{"formula": "Pb2PaMoO6", "sg": "C2/m", "xc": "DFT-HSE06", "calculated band gap Eg [eV]": 1.09}
{"formula": "YbCmV2O8", "sg": "No. 119", "xc": "DFT-HSE06", "calculated minimum direct band gap [eV]": 3.98}
{"formula": "C11H10ClNO2S", "sg": "No. 2", "xc": "r²SCAN+rVV10", "electron density-of-states effective mass [mₑ]": 6.3, "effective density of states for electrons at T = 300 K [per cm³]": 4e+20, "energy offset of the second conduction band from the first [eV]": 0.02, "hole effective mass [mₑ]": 3.9, "hole DOS mass mdh [mₑ]": 7.4, "valence band effective density of states Nv at 300 K [per cm³]": 5e+20}
{"formula": "NaCa3IrO6", "sg": "No. 167", "xc": "DFT-r2SCAN", "mean local plus induced spin moment per Ir atom [μB]": 1.92}
{"formula": "Ti8FeCu3", "sg": "No. 123", "xc": "DFT-r2SCAN", "number of interstitial electrons per formula unit": 0.59}
{"formula": "Ta5VSb2", "sg": "No. 115", "xc": "DFT-r2SCAN", "remark": "metallic, and in good metals electrons carry most of the heat", "B/G ratio": 2.18, "vl [km s⁻¹]": 4.75, "shear sound velocity [km s⁻¹]": 2.53, "average sound velocity [km s⁻¹]": 2.83, "θD [K]": 322, "κ_min [W/(m K)]": 0.80}
{"formula": "Ag3(AsF6)I2", "sg": "C2/m", "xc": "r²SCAN+rVV10 shifted to the HSE06 gap", "RI at 589 nm (vibration direction 20° from a)": 1.91, "refractive index at 589 nm for light polarized along b": 1.97, "n (λ = 589 nm, E at 21° to c)": 2.06}
{"formula": "Pd3Pt", "sg": "Cmmm", "xc": "DFT-r2SCAN", "magnetization [T]": 0.31, "spin polarization at the Fermi level [%]": -51}
{"formula": "Zn5Te4S", "sg": "Imm2", "xc": "r²SCAN+rVV10", "energy separation ΔE to the next valence band [eV]": 0.22}
{"formula": "BaNd2S4", "sg": "Pnma", "xc": "r²SCAN+rVV10", "mean Bader charge on barium atoms [e]": 1.48, "mean Bader charge on neodymium atoms [e]": 1.96, "mean Bader charge on sulfur atoms [e]": -1.35}
{"formula": "KEuP3O9", "sg": "No. 188", "xc": "DFT-r2SCAN", "in-plane electron effective mass m*ab [mₑ]": 0.52, "electron effective mass along c [mₑ]": 0.57}
{"formula": "BaPbCd2F8", "sg": "I-4m2", "xc": "DFT-r2SCAN", "electric field gradient Vzz at F [×10²¹ V/m²]": -3.70, "asymmetry parameter η of the F EFG tensor": 0.71}
{"formula": "TiRhP", "sg": "No. 62", "xc": "DFT-r2SCAN", "real permittivity ε′ at 633 nm": 6.3, "imaginary part of the dielectric function at 633 nm": 25}
{"formula": "huntite-type TbCr3(BO3)4", "xc": "r²SCAN+U", "remark": "4f levels left out", "formation energy relative to the convex hull [meV per atom]": 12, "ρ [g/cm^3]": 4.70, "net magnetisation without the 4f contribution [μB per formula unit]": 9}
{"formula": "Rb3K3SrI8", "sg": "No. 166", "xc": "r²SCAN+rVV10 shifted to the HSE06 gap", "photon energy at which the direct absorption coefficient reaches 1 μm⁻¹ [eV]": 5.08, "calculated E_onset − Eg [eV]": 0.02, "photon energy at which the direct absorption coefficient reaches 10 μm⁻¹ [eV]": 5.78, "linear absorption coefficient (direct transitions, 589 nm) [per μm]": 0.00, "ideal PCE at 0.5 μm absorber thickness (direct transitions only) [%]": 0.0}
{"formula": "Ti2Pd2Au", "sg": "No. 63", "xc": "DFT-r2SCAN", "elastic stiffness C44 [GPa]": 29.8, "elastic stiffness C55 [GPa]": 65.6, "elastic stiffness C66 [GPa]": 60.4}